DFT results

r²SCAN+rVV10 run on GaN(0001), with three Cl for every four top Ga atoms, ligand transfer Cl* + Hacac → acac* + HCl, which hands acac to a top Ga atom (originally bonded to 3 N and 2 Cl), 1.05 nm² cell (remark: other bonds change too; the polar slab has an unscreened field) finished: length of the newly formed O-Ga bond in the product = 2.02 Å